DFT (r2SCAN) run on MgMn3Au2Te12 in Pm finished: shear modulus G = 17 GPa, E-modulus = 44 GPa
DFT (r2SCAN) run on Mn6Sc2O9 in P-31m finished: shear modulus G = 56 GPa, E-modulus = 147 GPa